DFT results

Ga2TaNbO8 (P2) by B3PW91 (remark: doubtful: it includes the strain energy of another functional's geometry) → energy relative to the composition-weighted average of GaTaO4 and GaNbO4 in their P2/c forms -0.146 meV/atom